First-principles data

MnPt₂Sn₄(0001) surface [R3̄m, no. 166], 9.1 Å thick layer by r2SCAN → theoretical band gap Eg 0.00 eV
LaCoPdSb₂(110) surface [P4/nmm, no. 129], 4.5 Å thick layer by PBEsol+DMFT → theoretical band gap Eg 0.00 eV
Si₄CGe₃ [P4̄m2, no. 115] by r2SCAN → theoretical band gap Eg 0.00 eV
SrMgPd, (100) film, roughly 8 Å in thickness, outermost Pd sites occupied by Ni by HSE06 → theoretical band gap Eg 0.00 eV